Relaxed structures from a DFT study of the reaction Ge2H6(g) → Ge2H5* + H* (dissociative adsorption; Ge2H5 goes to the Ge atom and H to the Si atom) at neighbouring atoms of two dimers in one row (bare Si and bare Ge) on clean Si(001)-2×1

They can include metastable forms and reference structures, such as a clean host or a free molecule. Learned potentials proposed many of the starting structures, and made any amorphous part.

A slab (Ge3H38Si111), relaxed in r2SCAN+rVV10 with the first 64 atoms held:
152
Lattice="15.3748 0 0 0 15.3748 0 0 0 27.5" pbc="T T F"
H 1.922 0.789 6
H 5.766 0.789 6
H 9.609 0.789 6
H 13.453 0.789 6
H 1.922 3.055 6
H 5.766 3.055 6
H 9.609 3.055 6
H 13.453 3.055 6
H 1.922 4.633 6
H 5.766 4.633 6
H 9.609 4.633 6
H 13.453 4.633 6
H 1.922 6.899 6
H 5.766 6.899 6
H 9.609 6.899 6
H 13.453 6.899 6
H 1.922 8.476 6
H 5.766 8.476 6
H 9.609 8.476 6
H 13.453 8.476 6
H 1.922 10.742 6
H 5.766 10.742 6
H 9.609 10.742 6
H 13.453 10.742 6
H 1.922 12.32 6
H 5.766 12.32 6
H 9.609 12.32 6
H 13.453 12.32 6
H 1.922 14.586 6
H 5.766 14.586 6
H 9.609 14.586 6
H 13.453 14.586 6
Si 1.922 1.922 6.968
Si 5.766 1.922 6.968
Si 9.609 1.922 6.968
Si 13.453 1.922 6.968
Si 1.922 5.766 6.968
Si 5.766 5.766 6.968
Si 9.609 5.766 6.968
Si 13.453 5.766 6.968
Si 1.922 9.609 6.968
Si 5.766 9.609 6.968
Si 9.609 9.609 6.968
Si 13.453 9.609 6.968
Si 1.922 13.453 6.968
Si 5.766 13.453 6.968
Si 9.609 13.453 6.968
Si 13.453 13.453 6.968
Si 0 1.922 8.327
Si 3.844 1.922 8.327
Si 7.687 1.922 8.327
Si 11.531 1.922 8.327
Si 0 5.766 8.327
Si 3.844 5.766 8.327
Si 7.687 5.766 8.327
Si 11.531 5.766 8.327
Si 0 9.609 8.327
Si 3.844 9.609 8.327
Si 7.687 9.609 8.327
Si 11.531 9.609 8.327
Si 0 13.453 8.327
Si 3.844 13.453 8.327
Si 7.687 13.453 8.327
Si 11.531 13.453 8.327
Si 3.89 0.001 9.673
Si 7.65 0 9.677
Si 15.339 0 9.692
Si 3.878 3.844 9.692
Si 7.651 3.844 9.691
Si 11.576 3.844 9.671
Si 15.329 3.844 9.674
Si 3.888 7.686 9.674
Si 7.649 7.687 9.678
Si 11.566 7.688 9.694
Si 15.337 7.687 9.693
Si 3.88 11.531 9.695
Si 7.65 11.531 9.694
Si 11.569 11.531 9.677
Si 15.328 11.532 9.675
Si 11.571 15.372 9.691
Si 1.94 0 10.938
Si 1.903 3.844 10.94
Si 9.628 3.844 10.934
Si 1.939 7.685 10.939
Si 1.903 11.533 10.941
Si 9.62 11.529 10.948
Si 9.603 15.37 10.945
Si 9.597 7.683 10.952
Si 5.767 0.004 11.124
Si 13.452 3.843 11.123
Si 5.766 7.685 11.124
Si 13.449 11.533 11.126
Si 13.455 0.002 11.156
Si 5.763 3.845 11.153
Si 13.452 7.685 11.157
Si 5.767 11.533 11.16
Si 1.919 1.922 12.265
Si 9.619 1.92 12.253
Si 1.917 5.765 12.27
Si 9.609 5.759 12.269
Si 1.917 9.608 12.264
Si 9.608 9.608 12.278
Si 9.611 13.45 12.277
Si 1.922 13.456 12.269
Si 5.771 1.914 12.546
Si 13.445 1.937 12.549
Si 13.44 5.749 12.549
Si 5.768 5.776 12.55
Si 5.764 9.592 12.548
Si 13.444 9.622 12.546
Si 13.449 13.443 12.549
Si 5.763 13.473 12.55
Si 3.738 1.817 13.793
Si 7.82 1.831 13.76
Si 0.101 2.037 13.799
Si 11.419 2.051 13.804
Si 0.095 5.648 13.8
Si 11.418 5.634 13.81
Si 7.806 5.848 13.783
Si 3.739 5.884 13.802
Si 3.734 9.507 13.794
Si 7.787 9.461 13.8
Si 0.097 9.726 13.794
Si 11.425 9.723 13.813
Si 0.103 13.346 13.8
Si 11.428 13.338 13.813
Si 3.738 13.577 13.805
Si 7.788 13.6 13.797
Si 0.978 0.005 14.535
Si 10.554 0.01 14.517
Si 2.858 3.85 14.526
Si 0.959 7.688 14.524
Si 10.554 7.676 14.521
Si 2.864 11.542 14.53
Ge 8.642 11.531 14.619
Si 8.601 3.835 14.696
Si 8.33 0.034 15.233
Si 3.182 7.699 15.244
Si 8.331 7.654 15.24
Si 3.205 0.014 15.264
Si 0.639 3.843 15.264
Si 10.925 3.84 15.32
Si 0.64 11.533 15.253
Si 10.951 11.531 15.299
H 5.75 2.756 16.119
H 7.958 3.889 16.326
H 5.378 6.416 16.784
Ge 6.629 3.464 17.145
Ge 5.775 5.555 17.972
H 7.194 2.474 18.154
H 4.553 5.229 18.823
H 6.853 6.215 18.813
